* rhombohedral Cd1 In2 O6 Si1 (space group R3), +2.25% biaxial strain parallel to (0001), zero out-of-plane strain: HSE computed minimum direct band gap 2.909 eV
* monoclinic Mg1 Se4 W1 (space group P2/c): r²SCAN avg. NN distance at the W site (6 neighbors) 2.514 angstrom
* hexagonal Hf3 N6 V2 Zr1 (space group P-6m2): MACE-MPA-0 (machine-learned potential) compression modulus 234 GPa
* hcp iron (space group P63/mmc): GGA-PBEsol (remark: without LO-TO splitting) highest-frequency Γ mode without LO–TO splitting 344 cm-1
* monoclinic La1 S2 Te2 Tl2 Y1 (space group P2/m): DFT-LDA (remark: doubtful: it includes the strain energy of another functional's geometry) formation energy from the elements -1.2 eV atom⁻¹
* 3R-cuprous aluminate: GGA-PBEsol VRH shear modulus G 82.47 GPa, VRH-averaged elastic modulus E 215.0 GPa, elastic stiffness constant C11 301.7 GPa, elastic stiffness constant C12 77.08 GPa, elastic stiffness constant C13 94.56 GPa, elastic stiffness constant C33 581.0 GPa
* TaPt2 (space group Cmcm), -0.75% uniaxial strain along [100]: OFR2 computed bandgap energy 0.0 eV
* tetragonal Ag1 Au1 Pt1 Ti1 (space group I-4m2): GGA-PBEsol compression modulus 190 GPa
* tetragonal Br4 Cs2 I2 Ti1 (space group I4/mmm): r2SCAN+D3(BJ)-ATM low-frequency dielectric constant 8
* cubic Al1 Cd1 La1 Y1 (space group F-43m): r²SCAN density of states within about 0.2 eV of the Fermi energy 0.709 states/eV per atom, average Fermi velocity 3.428 10⁵ m/s
* tetragonal In1 Ru2 Y3 (space group P4/mmm), under biaxial strain of +2% in the (110) plane: HSE (remark: without LO-TO splitting) highest-frequency Γ mode without LO–TO splitting 214 cm-1
* tetragonal Fe2 W1 Zr1 (space group P4/mmm): GGA-PBEsol net spin moment 0.4 μ_B/atom